## zircon-type LuVO4 [I41/amd], +1.6% biaxial strain in the (001) plane
r2SCAN results
energy relative to the unstrained cell: 5.333 meV/atom
mean in-plane stress, positive in tension: 4.035 GPa

## theta-Al2O3 [C2/m], -1% uniaxial strain along [010]
r²SCAN+rVV10 results
energy relative to the unstrained cell: 1.114 meV/atom
uniaxial stress, positive in tension: -3.856 GPa

## orthorhombic Nb5Pd [Cmmm, no. 65], -1% (010) biaxial strain
PET-OMat-S (machine-learned potential) results
energy relative to the unstrained cell: 2.359 meV/atom
mean in-plane stress, positive in tension: -2.154 GPa

## rhombohedral SnGe [R-3m, no. 166], -2% (0001) biaxial strain
PET-OMat-S (machine-learned potential) results
energy relative to the unstrained cell: 6.328 meV/atom
mean in-plane stress, positive in tension: -1.637 GPa